DFT results

* amorphous ternary oxide containing indium and zinc in a mole ratio of 1 to 3, Zn atom (bonded to 4 O; 3.24 Å from the defect) (the higher in coupling of 2 such) at an O vacancy with one H 2.2 Å away (charge -1; as H on metal; the missing O was bonded to 1 In and 3 Zn; the metals nearest to the vacant site are Zn at 1.6 Å, In at 1.9 Å, Zn at 2.1 Å, Zn at 2.2 Å and Zn at 3.2 Å): r2SCAN (remark: such values missed their lab check; a learned potential made the glass; the structure isn't a minimum in HSE06; it may ionize in a larger cell; metals trap two of the electrons, and in HSE06 such forms are almost never as stable as charge +1) C_Q (e²qQ/h) of ⁶⁷Zn -18.5 MHz, quadrupolar asymmetry parameter η_Q 0.87
* amorphous ternary oxide containing gallium and zinc in a mole ratio of 1 to 1, Zn atom (neighbours O at 1.93, 1.95, 1.95 and 2.06 Å; nearest metal Ga at 2.88 Å; 2.94 Å from the defect) at interstitial H (charge +1; as a hydroxyl; nearest metals Ga at 2.4 Å, Zn at 2.6 Å, Zn at 2.9 Å, Ga at 3.2 Å and Zn at 3.2 Å): r2SCAN (remark: such values missed their lab check; a learned potential made the glass; includes a lasting rearrangement of the glass) C_Q (e²qQ/h) of ⁶⁷Zn 14.6 MHz, quadrupolar asymmetry parameter η_Q 0.78
* amorphous ternary oxide containing indium and zinc in a mole ratio of 1 to 2, Zn atom (bonded to 4 O; to 5 O without the defect; 3.84 Å from the defect) at an O vacancy (charge +2; the missing O was bonded to 2 In and 2 Zn; nearest metals Zn at 1.7 Å, In at 2.2 Å, In at 2.3 Å, Zn at 2.9 Å and Zn at 3.2 Å): r2SCAN (remark: such values missed their lab check; a learned potential made the glass) C_Q (e²qQ/h) of ⁶⁷Zn 25.3 MHz, quadrupolar asymmetry parameter η_Q 0.27
* a-InGaZnO (In:Ga:Zn = 1:1:2), Zn atom (bonded to 4 O; 2.57 Å from the defect) at interstitial H (charge -1; as H on metal; nearest metals Ga at 1.6 Å, In at 2.2 Å, Zn at 2.6 Å, Zn at 2.7 Å and Ga at 3.6 Å): LAK on r²SCAN geometries (remark: such values missed their lab check; a learned potential made the glass; usually not the lowest form at this charge; includes a lasting rearrangement of the glass) C_Q (e²qQ/h) of ⁶⁷Zn -26.2 MHz
* amorphous ternary oxide containing gallium and zinc in a mole ratio of 2 to 1, Zn atom (bonded to 4 O; 3.44 Å from the defect) at an O vacancy (charge 0; the missing O was bonded to 2 Ga and 1 Zn; nearest metals Ga at 1.6 Å, Zn at 1.8 Å, Ga at 2.3 Å, Ga at 2.5 Å and Zn at 3.4 Å): HSE06 on r²SCAN geometries (remark: such values missed their lab check; a learned potential made the glass) C_Q (e²qQ/h) of ⁶⁷Zn -25.1 MHz
* a-InGaZnO (In:Ga:Zn = 1:1:4), Zn atom (bonded to 4 O at 1.94 to 2.12 Å), defect-free, melt-quenched sample 5: r2SCAN (remark: such values missed their lab check; a learned potential made the glass; the sign means little, as η is near 1) C_Q (e²qQ/h) of ⁶⁷Zn -12.1 MHz, quadrupolar asymmetry parameter η_Q 0.94
* a-InGaZnO (In:Ga:Zn = 2:1:1), Zn atom (bonded to 4 O; 3.44 Å from the defect) at an O vacancy with one H 3.1 Å away (charge -1; as H on metal; the missing O was bonded to 1 Ga and 2 Zn; the metals nearest to the vacant site are Zn at 1.6 Å, Ga at 1.6 Å, Zn at 2.2 Å, Zn at 2.6 Å and In at 3.3 Å): r2SCAN (remark: such values missed their lab check; a learned potential made the glass; the structure isn't a minimum in HSE06; it may ionize in a larger cell; metals trap two of the electrons, and in HSE06 such forms are almost never as stable as charge +1) C_Q (e²qQ/h) of ⁶⁷Zn -10.4 MHz, quadrupolar asymmetry parameter η_Q 0.15
* amorphous Ga-Zn oxide (Ga:Zn = 1:5), Zn atom (with a share of the trapped electrons; neighbours O at 1.95, 1.97 and 2.06 Å; nearest metal Zn at 2.52 Å; 4.14 Å from the defect) at interstitial H (charge -1; as a hydroxyl; nearest metals Zn at 2.3 Å, Zn at 2.4 Å, Zn at 2.6 Å, Ga at 2.6 Å and Zn at 2.6 Å): LAK on r²SCAN geometries (remark: such values missed their lab check; a learned potential made the glass; metals trap two of the electrons, and in HSE06 such forms are almost never as stable as charge +1; includes a lasting rearrangement of the glass) C_Q (e²qQ/h) of ⁶⁷Zn 15.8 MHz, quadrupolar asymmetry parameter η_Q 0.78